First-principles data

Compound & System & Theory & Ionization potential [eV] \\
\hline
Gd2O3 & (11-20) film, about 7 Å thick, with La for the outermost Gd & DFT-HSE06 & 4.51 \\